DFT results

KAu4In2 in I4/mcm, r2SCAN structure
functional: HSE
average Fermi velocity: 10.9 ×10⁵ m/s

CdHf2 in I4/mmm, cell and coordinates from the r²SCAN meta-GGA
functional: r²SCAN
average Fermi velocity: 4.83 ×10⁵ m/s

beta1-AlCu3, cell and coordinates from the r²SCAN meta-GGA
functional: HSE
remark: the lattice has imaginary phonons at 295 K in one or more functionals
average Fermi velocity: 15.1 ×10⁵ m/s

MoHfP in P-62m, cell and coordinates from the r²SCAN meta-GGA
functional: r2SCAN + SOC
average Fermi velocity: 3.53 ×10⁵ m/s

C15 Ir2Lu, cell and coordinates from the r²SCAN meta-GGA
functional: HSE
average Fermi velocity: 4.07 ×10⁵ m/s

Li2AuGe in F-43m, r2SCAN structure
functional: r2SCAN + SOC
average Fermi velocity: 10.2 ×10⁵ m/s

Ni12YB6 in R-3m, cell and coordinates from the r²SCAN meta-GGA
functional: HSE
average Fermi velocity: 4.08 ×10⁵ m/s

Sn3Ba5 in I4/mcm, cell and coordinates from the r²SCAN meta-GGA
functional: HSE
remark: its Fermi surface is small, so slight doping could change this greatly
average Fermi velocity: 2.77 ×10⁵ m/s

InNi2Ti2 in P42/mnm, cell and coordinates from the r²SCAN meta-GGA
functional: HSE
average Fermi velocity: 3.96 ×10⁵ m/s

cubic Laves phase W2Hf, cell and coordinates from the r²SCAN meta-GGA
functional: LAK
average Fermi velocity: 7.22 ×10⁵ m/s

Fe2P-type Pt2Ge, cell and coordinates from the r²SCAN meta-GGA
functional: HSE
average Fermi velocity: 9.07 ×10⁵ m/s

Sn4IrLi in I4/mcm, cell and coordinates from the r²SCAN meta-GGA
functional: GGA-PBEsol
average Fermi velocity: 6.07 ×10⁵ m/s

Hf2CuSi4 in Cmcm, r2SCAN structure, axes c < a < b
functional: HSE
average Fermi velocity: 6.97 ×10⁵ m/s

Ta2PdSe6 in C2/m, r2SCAN structure, axes b < c < a
functional: r2SCAN + SOC
remark: without dispersion, so weakly bound layers or chains may lie too far apart
average Fermi velocity: 3.95 ×10⁵ m/s

Zn7Mo in Fm-3m, cell and coordinates from the r²SCAN meta-GGA
functional: HSE
average Fermi velocity: 7.79 ×10⁵ m/s

BaAu in Pnma, r2SCAN structure, axes b < c < a
functional: LAK
average Fermi velocity: 4.31 ×10⁵ m/s

Pu2C3-type yttrium sesquicarbide, cell and coordinates from the r²SCAN meta-GGA
functional: GGA-PBEsol
average Fermi velocity: 2.10 ×10⁵ m/s

RuLuB4 in Pbam, structure optimized with r2SCAN, axes chosen so that b > a > c
functional: GGA-PBEsol
average Fermi velocity: 4.69 ×10⁵ m/s

ZnCu2Zr in Fm-3m, cell and coordinates from the r²SCAN meta-GGA
functional: r²SCAN
average Fermi velocity: 6.14 ×10⁵ m/s

L10 HgPd, cell and coordinates from the r²SCAN meta-GGA
functional: r²SCAN
average Fermi velocity: 11.4 ×10⁵ m/s

NaTl-type ZnLi, cell and coordinates from the r²SCAN meta-GGA
functional: HSE
average Fermi velocity: 12.4 ×10⁵ m/s

Al2Sr3Ge2 in Immm, r²SCAN geometry, a < b < c setting
functional: r²SCAN
average Fermi velocity: 4.90 ×10⁵ m/s

Al4Pt13Y6 in Im-3m, cell and coordinates from the r²SCAN meta-GGA
functional: HSE
average Fermi velocity: 5.66 ×10⁵ m/s

SnNi3 in P63/mmc, cell and coordinates from the r²SCAN meta-GGA
functional: HSE
average Fermi velocity: 6.18 ×10⁵ m/s

SnPdSc in P-62c, cell and coordinates from the r²SCAN meta-GGA
functional: LAK
average Fermi velocity: 3.36 ×10⁵ m/s

Zr7P4 in C2/m, structure optimized with r2SCAN, axes chosen so that a > c > b
functional: r2SCAN + SOC
average Fermi velocity: 2.61 ×10⁵ m/s

BaPb in Cmcm, r2SCAN structure, axes c < a < b
functional: r²SCAN
average Fermi velocity: 5.67 ×10⁵ m/s

SnZnLa in P63/mmc, cell and coordinates from the r²SCAN meta-GGA
functional: GGA-PBEsol
average Fermi velocity: 4.04 ×10⁵ m/s

Zr3As2 in Pnma, r2SCAN structure, axes b < c < a
functional: r2SCAN + SOC
average Fermi velocity: 2.77 ×10⁵ m/s

yttrium nickel borocarbide in I4/mmm, cell and coordinates from the r²SCAN meta-GGA
functional: GGA-PBEsol
average Fermi velocity: 4.33 ×10⁵ m/s

pašavaite (Pb2Pd3Te2), structure optimized with r2SCAN, axes chosen so that b > c > a
functional: r2SCAN + SOC
average Fermi velocity: 5.71 ×10⁵ m/s

ZrSi2-type hafnium digermanide, structure optimized with r2SCAN, axes chosen so that b > a > c
functional: HSE
average Fermi velocity: 7.51 ×10⁵ m/s